Computed values

hexagonal La2O3 in P-3m1, Mn on La's site, charge -1, spin 5/2, about C3v symmetry, nucleus: Mn with 4 O at 2.08 to 2.15 Å, part of the defect and with the most spin by HSE => atomic spin population (Voronoi partitioning) 4.663 electrons, PAW-sphere s spin population of the atom 0.030 electrons, local p-channel spin population (PAW-sphere projection) 0.040 electrons, d-orbital spin population in the atom's PAW sphere 4.436 electrons
zinc blende gallium arsenide in F-43m, No. 216, complex formed by O substituting for As and Se substituting for As (O<sub>As</sub>–Se<sub>As</sub>), charge +1, spin 1/2, about Cs symmetry, nucleus: Se with 4 Ga at 2.54 to 2.58 Å, part of the defect, 2.58 Å from the atom with the most spin by DD-PBE0 on HSE06 geometries (remark: this charge is never the stable one) => atomic spin population (Voronoi partitioning) 0.052 electrons
cubic C (carbon) in Fd-3m, No. 227, complex formed by a substitutional Mg atom and the vacancy (Mg<sub>C</sub>–V<sub>C</sub>), charge -3, spin 1/2, about Ci symmetry, nucleus: C with 3 C at 1.49 to 1.51 Å and 1 Mg at 2.06 Å, 2.75 Å from the atom with the most spin, mean of 2 alike by r2SCAN on HSE06 geometries => atomic spin population (Voronoi partitioning) 0.163 electrons
silicon-I, complex formed by a substitutional Au atom and an interstitial vanadium atom, charge +1, spin 1/2, about C2v symmetry, nucleus: Si with 4 Si at 2.34 to 2.36 Å, 4.81 Å from the atom with the most spin, mean of 2 alike by PBEsol on HSE06 geometries (remark: the ground state is unsure; may be spin-contaminated) => atomic spin population (Voronoi partitioning) 0.013 electrons
4H-SiC in P63mc, Mo on Si's site, 4H polytype, charge -1, spin 3/2, on the quasi-cubic site of Si, about Cs symmetry, nucleus: Si with 4 C at 1.85 to 1.91 Å, 3.16 Å from the atom with the most spin, mean of 2 alike by DD-PBE0 on HSE06 geometries => atomic spin population (Voronoi partitioning) 0.035 electrons
tetragonal rutile tin dioxide, Bi substituting for Sn (Bi<sub>Sn</sub>), charge 0, spin 1/2, about D2h symmetry, nucleus: Bi with 6 O at 2.16 to 2.18 Å, part of the defect and with the most spin by HSE => atomic spin population (Voronoi partitioning) 0.221 electrons, PAW-sphere s spin population of the atom 0.263 electrons, local p-channel spin population (PAW-sphere projection) -0.032 electrons, d-orbital spin population in the atom's PAW sphere -0.002 electrons
tetragonal HfSiO<sub>4</sub> (hafnium silicate) in I4<sub>1</sub>/amd, No. 141, complex formed by F substituting for O and Ti substituting for Hf (F<sub>O</sub>–Ti<sub>Hf</sub>), charge 0, spin 1/2, about Cs symmetry, nucleus: Si with 4 O at 1.62 to 1.63 Å, 3.45 Å from the atom with the most spin by DD-PBE0 on HSE06 geometries => atomic spin population (Voronoi partitioning) 0.001 electrons
ordered Hf<sub>0.5</sub>Zr<sub>0.5</sub>O<sub>2</sub> in Pc, No. 7, complex formed by Sc substituting for Hf and Ta substituting for Hf (Sc<sub>Hf</sub>–Ta<sub>Hf</sub>), polar orthorhombic phase, Hf and Zr in alternate (001) planes, charge +1, spin 1/2, about C1 symmetry, nucleus: Hf with 7 O at 2.04 to 2.25 Å, 2.25 Å from the atom with the most spin by r2SCAN on HSE06 geometries => atomic spin population (Voronoi partitioning) -0.012 electrons
zinc-blende gallium phosphide in F-43m, substitutional Tc impurity at the Ga site, charge -1, spin 1/2, about C3v symmetry, nucleus: Ga with 4 P at 2.34 to 2.36 Å, 3.79 Å from the atom with the most spin, mean of 3 alike by HSE => atomic spin population (Voronoi partitioning) 0.005 electrons, PAW-sphere s spin population of the atom -0.002 electrons, local p-channel spin population (PAW-sphere projection) -0.004 electrons, d-orbital spin population in the atom's PAW sphere 0.004 electrons
wurtzite aluminum nitride in P6<sub>3</sub>mc, No. 186, complex formed by Zr substituting for Al and a vacancy on the Al sublattice (Zr<sub>Al</sub>–V<sub>Al</sub>), charge 0, spin 1, about Cs symmetry, nucleus: Zr with 5 N at 1.95 to 2.57 Å, part of the defect, 4.27 Å from the atom with the most spin by HSE => atomic spin population (Voronoi partitioning) 0.004 electrons, d-orbital spin population in the atom's PAW sphere 0.002 electrons
cubic yttrium oxide, complex formed by Si substituting for Y and a vacancy on the O sublattice (Si<sub>Y</sub>–V<sub>O</sub>), charge +2, spin 1/2, on the Y site with 6 O at a mean 2.28 Å, about C1 symmetry, nucleus: Y with 5 O at 2.19 to 2.41 Å, 4.08 Å from the atom with the most spin by HSE => atomic spin population (Voronoi partitioning) 0.227 electrons, PAW-sphere s spin population of the atom 0.016 electrons, local p-channel spin population (PAW-sphere projection) 0.039 electrons, d-orbital spin population in the atom's PAW sphere 0.068 electrons, f-orbital spin population in the atom's PAW sphere 0.002 electrons
alpha-quartz silica, complex formed by B substituting for Si and an interstitial Li atom (B<sub>Si</sub>–Li<sub>i</sub>), charge -1, spin 1/2, about C1 symmetry, nucleus: Si with 4 O at 1.60 to 1.63 Å, 3.17 Å from the atom with the most spin by HSE (remark: this charge is never the stable one) => atomic spin population (Voronoi partitioning) 0.013 electrons, PAW-sphere s spin population of the atom 0.003 electrons, local p-channel spin population (PAW-sphere projection) 0.005 electrons, d-orbital spin population in the atom's PAW sphere 0.003 electrons
monoclinic HfO2 in P21/c, Se on O's site, charge -1, spin 1/2, on the O site with 3 Hf at a mean 2.08 Å, about C1 symmetry, nucleus: Hf with 7 O at 2.04 to 2.26 Å, 6.71 Å from the atom with the most spin by r2SCAN on HSE06 geometries => atomic spin population (Voronoi partitioning) 0.003 electrons
zinc blende Si<sub>0.5</sub>Ge<sub>0.5</sub> in F-43m, No. 216, Cr substituting for Si (Cr<sub>Si</sub>), an ordered alloy, charge -1, spin 3/2, about C3v symmetry, nucleus: Cr with 4 Ge at 2.45 to 2.46 Å, part of the defect and with the most spin by PBEsol on HSE06 geometries (remark: may be spin-contaminated) => atomic spin population (Voronoi partitioning) 3.048 electrons
monoclinic zirconia in P2<sub>1</sub>/c, No. 14, complex formed by Al substituting for Zr and a vacancy on the O sublattice (Al<sub>Zr</sub>–V<sub>O</sub>), charge 0, spin 1/2, on the O site with 3 Zr at a mean 2.09 Å, about C1 symmetry, nucleus: Zr with 7 O at 2.07 to 2.29 Å, 3.4 Å from the atom with the most spin by PBEsol on HSE06 geometries => atomic spin population (Voronoi partitioning) 0.011 electrons
diamond-cubic germanium in Fd-3m, No. 227, complex formed by a substitutional C atom and a substitutional S atom (C<sub>Ge</sub>–S<sub>Ge</sub>), at the measured lattice, charge +1, spin 1/2, about C3v symmetry, nucleus: C with 3 Ge at 1.99 to 2.00 Å, part of the defect and with the most spin by r2SCAN on HSE06 geometries => atomic spin population (Voronoi partitioning) 0.660 electrons
β-gallium oxide, Cd substituting for Ga (Cd<sub>Ga</sub>), charge +1, spin 1, on the Ga site with 6 O at a mean 2.00 Å, about Cs symmetry, nucleus: Cd with 6 O at 2.06 to 2.20 Å, part of the defect, 2.17 Å from the atom with the most spin by DD-PBE0 on HSE06 geometries => atomic spin population (Voronoi partitioning) 0.184 electrons